We ran DFT-LDA on antipolar orthorhombic (Pbca) ZrO₂ co-doped with 12.5 cat.% La and 6.25 cat.% W (stress-free, one quasi-random Zr26La4W2O64 cell) (remark: not checked against measurements) and found that its total energy relative to the ferroelectric orthorhombic phase (Pca21) is -1.7 meV per formula unit.